Simulation summary

## TaNbRu$_{3}$ in Cmcm, No. 63
r²SCAN results
density of states N(E) averaged over approximately E$_{F}$ ± 0.4 eV: 0.619 states/eV per atom
maximum phonon frequency at Γ (simulation cell): 257.1 cm^-1
mixing enthalpy with respect to I4/mmm Ta$_{2}$Ru$_{3}$ and I4/mmm Nb$_{2}$Ru$_{3}$: 0.140 meV/atom

## Ti2FeCoAl8 in I4/mmm, on the lattice of Mn2FeCoAl8
GGA-PBEsol results
density of states N(E) averaged over approximately E$_{F}$ ± 0.4 eV: 0.496 states/eV per atom
spin polarisation in the vicinity of the Fermi level: 9.85 %
maximum local spin moment: 0.575 μ_B

## WReTeSe$_{3}$ in Pmn2$_{1}$, No. 31
rev-vdW-DF2 results
density of states N(E) averaged over approximately E$_{F}$ ± 0.4 eV: 0.405 states/eV per atom

## Nb$_{2}$TiSnS$_{8}$ in P-1, No. 2, +1.5% uniaxial strain along [001]
rVV10 results
density of states N(E) averaged over approximately E$_{F}$ ± 0.4 eV: 0.422 states/eV per atom
E$_{strained}$ − E$_{unstrained}$: 1.572 meV/atom
uniaxial tensile stress (negative in compression): 1.598 GPa

## TiSnPt3Se10 in P3m1, at 1.5 GPa
r2SCAN+D3(BJ) results
density of states N(E) averaged over approximately E$_{F}$ ± 0.4 eV: 0.207 states/eV per atom

## ordered Mg$_{0.5}$Cd$_{0.5}$Sc$_{4}$Zr in I4/mmm, No. 139, +1.6% biaxial strain in the (110) plane
HSE results
density of states N(E) averaged over approximately E$_{F}$ ± 0.4 eV: 1.052 states/eV per atom
E$_{strained}$ − E$_{unstrained}$: 5.178 meV/atom
average in-plane stress (tensile positive): 2.108 GPa

## Cu3Au-type NbIr$_{3}$
HSE results
density of states N(E) averaged over approximately E$_{F}$ ± 0.4 eV: 0.256 states/eV per atom

## ordered Co$_{2}$Ga$_{0.5}$Al$_{0.5}$Sn in Pmmm, No. 47
GGA-PBEsol results
density of states N(E) averaged over approximately E$_{F}$ ± 0.4 eV: 0.538 states/eV per atom
spin polarisation in the vicinity of the Fermi level: -4.67 %
isotropic shear modulus μ (Hill approximation): 74.86 GPa
E$_{VRH}$: 196.2 GPa
maximum phonon frequency at Γ (simulation cell): 296.0 cm^-1
maximum local spin moment: 0.668 μ_B

## ordered ZrHfSi$_{0.25}$Ge$_{0.75}$ in I4mm, No. 107, on the lattice of Zr4Ti4SiGe3
r2SCAN+SOC results
density of states N(E) averaged over approximately E$_{F}$ ± 0.4 eV: 0.586 states/eV per atom

## InYAl$_{4}$ in P-3m1, No. 164
r²SCAN results
density of states N(E) averaged over approximately E$_{F}$ ± 0.4 eV: 0.468 states/eV per atom

## Ti$_{6}$RuAlC$_{4}$ in P-6m2, No. 187
HSE results
density of states N(E) averaged over approximately E$_{F}$ ± 0.4 eV: 0.294 states/eV per atom

## ZrZnAlIn in Pmmm, No. 47
r2SCAN+SOC results
density of states N(E) averaged over approximately E$_{F}$ ± 0.4 eV: 0.251 states/eV per atom

## ordered Ba$_{0.5}$Sr$_{0.5}$AgGe$_{3}$ in Amm2, No. 38
r2SCAN+SOC results
density of states N(E) averaged over approximately E$_{F}$ ± 0.4 eV: 0.268 states/eV per atom
mixing enthalpy with respect to I4mm SrAgGe$_{3}$ and I4mm BaAgGe$_{3}$: 1.812 meV/atom

## Zr$_{2}$Pd in C2/m, No. 12
GGA-PBEsol results
remark: doubtful: it relaxed to a cell whose proportions differ from the given one's by over 8%
density of states N(E) averaged over approximately E$_{F}$ ± 0.4 eV: 0.707 states/eV per atom
maximum phonon frequency at Γ (simulation cell): 226.1 cm^-1

## Ga$_{6}$N$_{2}$P$_{3}$As in P3m1, No. 156, +3% biaxial strain in the (0001) plane
HSE results
density of states N(E) averaged over approximately E$_{F}$ ± 0.4 eV: 0.032 states/eV per atom
E$_{strained}$ − E$_{unstrained}$: 19.66 meV/atom
average in-plane stress (tensile positive): 5.690 GPa

## Pd$_{2}$InF$_{8}$ in C2/m, No. 12, -1% uniaxial strain along [010]
optB88-vdW results
density of states N(E) averaged over approximately E$_{F}$ ± 0.4 eV: 0.241 states/eV per atom

## Cu3BiS4 in I-42m
HSE results
density of states N(E) averaged over approximately E$_{F}$ ± 0.4 eV: 0.232 states/eV per atom

## Ge2SSe3 in P-1
r2SCAN+SOC results
density of states N(E) averaged over approximately E$_{F}$ ± 0.4 eV: 0.284 states/eV per atom

## RuAsO$_{4}$ in I4$_{1}$md, No. 109
vdW-DF-C09 results
density of states N(E) averaged over approximately E$_{F}$ ± 0.4 eV: 0.393 states/eV per atom

## Lu$_{2}$ZnIn in P4/mmm, No. 123
DFT-LDA results
density of states N(E) averaged over approximately E$_{F}$ ± 0.4 eV: 0.636 states/eV per atom

## AuAgSn$_{4}$ in P4/mmm, No. 123
r2SCAN+SOC results
density of states N(E) averaged over approximately E$_{F}$ ± 0.4 eV: 0.437 states/eV per atom

## ZrTiVN$_{3}$ in P312, No. 149
HSE results
density of states N(E) averaged over approximately E$_{F}$ ± 0.4 eV: 0.130 states/eV per atom
spin polarisation in the vicinity of the Fermi level: -69.96 %
maximum local spin moment: 1.883 μ_B

## ZrNbN$_{2}$ in P4/mmm, No. 123
HSE results
density of states N(E) averaged over approximately E$_{F}$ ± 0.4 eV: 0.393 states/eV per atom

## GdIr$_{2}$Si$_{2}$ in I4/mmm, No. 139
rev-vdW-DF2+U+SOC results
density of states N(E) averaged over approximately E$_{F}$ ± 0.4 eV: 0.343 states/eV per atom
maximum local spin moment: 6.878 μ_B
maximum on-site orbital magnetic moment (absolute value): 0.001 μ_B

## PtInSn in F-43m, No. 216
LDA (VWN) results
remark: doubtful
density of states N(E) averaged over approximately E$_{F}$ ± 0.4 eV: 0.352 states/eV per atom

## SrZnPd4 in Cmmm
r²SCAN results
density of states N(E) averaged over approximately E$_{F}$ ± 0.4 eV: 0.453 states/eV per atom
maximum phonon frequency at Γ (simulation cell): 229.2 cm^-1

## GaP$_{2}$ in Pa-3, No. 205, on the lattice of SiP2
r2SCAN-L results
remark: doubtful
density of states N(E) averaged over approximately E$_{F}$ ± 0.4 eV: 0.407 states/eV per atom

## Ga3PNSb in Cm
r²SCAN results
density of states N(E) averaged over approximately E$_{F}$ ± 0.4 eV: 0.128 states/eV per atom
maximum phonon frequency at Γ (simulation cell): 559.3 cm^-1

## Ca$_{3}$HfZr$_{2}$Sb$_{6}$ in Cm, No. 8
r2SCAN+rVV10 results
density of states N(E) averaged over approximately E$_{F}$ ± 0.4 eV: 0.280 states/eV per atom

## La$_{3}$AsP in C2/m, No. 12
HSE12 results
density of states N(E) averaged over approximately E$_{F}$ ± 0.4 eV: 0.461 states/eV per atom

## MgRuO$_{4}$ in P2/c, No. 13
HSE03 results
density of states N(E) averaged over approximately E$_{F}$ ± 0.4 eV: 0.374 states/eV per atom

## MgSnPbAs$_{2}$ in Cm, No. 8
HSE results
density of states N(E) averaged over approximately E$_{F}$ ± 0.4 eV: 0.198 states/eV per atom
mixing enthalpy with respect to R-3m MgSn$_{2}$As$_{2}$ and R-3m MgPb$_{2}$As$_{2}$: 3.335 meV/atom